[scalar-relativistic LDA] neutral Zn atom interacting with a neutral Sr atom in vacuum, lowest-energy spin-unrestricted solution found (remark: unlike r2SCAN's): net number of unpaired electrons at 0.25 Å = 0.00, net number of unpaired electrons at 2.4 Å = 0.00, net number of unpaired electrons at 2.6 Å = 0.00